- CaPd3P2 (C2/m, no. 12): DFT (r2SCAN) width of the hyperbolic region 0.00 eV, average imaginary part of the interband relative permittivity (800–2500 nm) 38
- PdAu5Bi4 (I4, no. 79): DFT (r2SCAN) width of the hyperbolic region 0.00 eV, average imaginary part of the interband relative permittivity (800–2500 nm) 68
- Ti6AuAs2 (P-62m, no. 189): DFT (r2SCAN) width of the hyperbolic region 0.00 eV, average imaginary part of the interband relative permittivity (800–2500 nm) 39
- Sc6Pd5Pt (Immm): DFT (r2SCAN) width of the hyperbolic region 0.00 eV, average imaginary part of the interband relative permittivity (800–2500 nm) 12